Computed values

r²SCAN on HSE06 geometries run on GaN, vacancy–H defect pair (V_N–H_i), charge +1, spin 1/2, about Cs symmetry, nucleus: Ga with 3 N at 1.91 to 1.95 Å, with the most spin, mean of 2 alike (remark: this charge is never the stable one) finished: ⁶⁹Ga nuclear quadrupole coupling eQV_zz/h = 49.8 MHz, N↑ − N↓ in the atom's Voronoi cell = 0.216 electrons
PBEsol on HSE06 geometries run on monoclinic Ga2O3, Co incorporated on the Ga sublattice (Co_Ga), charge +1, spin 1/2, on the Ga site with 6 O at a mean 2.00 Å, about Cs symmetry, nucleus: Ga with 4 O at 1.82 to 1.90 Å, 3.3 Å from the atom with the most spin finished: ⁶⁹Ga nuclear quadrupole coupling eQV_zz/h = 16.7 MHz, N↑ − N↓ in the atom's Voronoi cell = 0.002 electrons